Computed values

At the HSEsol level, PbO2 (I41/amd) shows a calculated VBM–CBM gap of 0.82 eV. When PbO2 (β, P42/mnm) is measured, the optical gap is 1.7 eV.
According to HSE12s, Ba3SrFe2Se9 (P3m1, No. 156) (under 3 GPa) (remark: not the ground state) has a calculated VBM–CBM gap of 0.00 eV.
At the GLLB-SC level, C6H6N2O4S (Cc, No. 9) ([001]–[010] shear strain: +0.75%) shows a calculated VBM–CBM gap of 4.06 eV.
At the TASK level, NaSbSe2 (C2/c, No. 15) (lattice fixed to that of NaSbS2) shows a calculated VBM–CBM gap of 0.00 eV. In the lab, unstrained NaSbSe2 (Fm-3m) shows a band gap of 1.3 eV (298 K, approximate).
At the r²SCAN level, FeIrNi6 (P4/mmm, No. 123) shows a calculated VBM–CBM gap of 0.00 eV.
At the HSE06 level, InGaSbAs (Pmm2, No. 25) shows a calculated VBM–CBM gap of 0.23 eV.
At the r²SCAN level, HfTa4W5 (P4/mmm, No. 123) ([100]–[001] shear strain: +1.2%) shows a calculated VBM–CBM gap of 0.00 eV.
According to mBEEF, Mo3C2 (P4/mbm, No. 127) (lattice fixed to that of Mo3B2) has a calculated VBM–CBM gap of 0.00 eV. Experiment gives unstrained Mo3C2 (phase not stated) a band gap of 0 eV (metallic, no gap).
According to PBEsol+DMFT, MnIrO4 (C2/m, No. 12) has a calculated VBM–CBM gap of 0.00 eV.
At the HSE06@PBE level, AuCl3 (P2_1/c, No. 14) shows a calculated VBM–CBM gap of 2.45 eV.
At the LDA level, CrSi2 (Fddd, No. 70) (remark: doubtful) shows a calculated VBM–CBM gap of 0.00 eV. In experiments on CrSi2 (C40 hexagonal, P6222), the band gap is 0.35 eV (indirect).
At the r2SCAN+rVV10 level, YPt2Ge2 (I4/mmm, No. 139) shows a calculated VBM–CBM gap of 0.00 eV.